{"compound": "monoclinic zirconia", "system": "point defect W_Zr, charge +2, atom: Zr with 7 O at 2.04 to 2.22 Å, 4.0 Å from the defect", "method": "r²SCAN", "Bader charge of Zr (ground state) [e]": 2.68, "change in the Bader charge of Zr (from the perfect crystal) [e]": 0.02}